Computed values

bare (110) surface of RuAl, ordered monolayer of the phosphonic acid C10H6F17O3P (R-PO(OH)2 → RPO3H* + ½ H2, R = 1H,1H,2H,2H-perfluorodecyl), molecules packed at 3.19 per nm², 2 to a cell / optB88-vdW on rev-vdW-DF2 geometries (remark: not checked against measurements; r2SCAN+rVV10's magnetism here may be an artefact; noisy by about 0.05 eV) / substrate work function before coating 4.92 eV
reaction Ti(N(CH3)2)2Cl2(g) + 6 SiH3Cl(g) → TiSi2(s) + 4 SiH2Cl2(g) + 2 CH3NCH2(g) + 6 H2(g) / optB88-vdW//rev-vdW-DF2 (remark: this method missed its lab check, putting depositions too far uphill) / ZPE-uncorrected reaction energy (electronic energies only) 2.80 eV / reaction free energy ΔG(T = 200 °C, p$_i$ = 1 bar for each gas) -0.37 eV / reaction free energy ΔG(T = 300 °C, p$_i$ = 1 bar for each gas) -0.93 eV / reaction free energy ΔG(T = 400 °C, p$_i$ = 1 bar for each gas) -1.50 eV